r2SCAN run on TbIrSi(101) surface in Pnma, terminated by Tb2Si over Ir finished: E_surf = 1.27 J/m²
r²SCAN+rVV10 with HSE06 band edges run on orpiment (As2S3), As self-interstitial (As_i), in the growth that favours it most (remark: further charges may be stable; From another starting structure this defect rearranged the whole cell, so a lower form exists, its energies are upper limits, and its levels may be wrong) finished: charge-state +3 formation energy (E_F at the VB maximum) = -0.70 eV, charge-state +2 formation energy (E_F at the VB maximum) = -0.08 eV, charge-state +1 formation energy (E_F at the VB maximum) = 0.74 eV, charge-state 0 formation energy (E_F at the VB maximum) = 3.27 eV
r²SCAN+rVV10 run on tetragonal TlS(301) surface in I4/mcm, terminated by S over 2 Tl, from the bulk band edges finished: valence band maximum below the vacuum level = 4.82 eV
r²SCAN+rVV10 run on BaSrMnSe3(100) surface in Pnma, terminated by Sr over Se, Ba, Se, Mn and Se, from the bulk band edges finished: valence band maximum below the vacuum level = 2.96 eV
HSE06 run on Ba3Sc4O9 in R-3m, (01-12) surface, ending in BaO over O, from the bulk band edges finished: valence band maximum below the vacuum level = 4.90 eV
r²SCAN+rVV10 run on C3H6KO7P in P212121, (001) surface, ending in H over half a plane of H, O (out of CO), H, C (out of CO), half a plane of H and CP finished: vertical relaxation of surface hydrogen (negative towards the centre of the slab) = -0.23 Å
r2SCAN run on HfZrO4 in Pc, La on Hf's site next to La on Hf's site, an ordered alloy (remark: the host may rearrange around La_Hf–La_Hf(+2); the host may rearrange around La_Hf–La_Hf(0); La_Hf–La_Hf can rearrange into a lower defect) finished: ε(0/2+) − E_v = -0.04 eV
r²SCAN with HSE06 band edges run on MgCN2 in P63/mmc, Mg-site vacancy (VMg) (remark: further charges may be stable) finished: number of unpaired electrons in the -1 charge state = 1, number of unpaired electrons in the -2 charge state = 0.00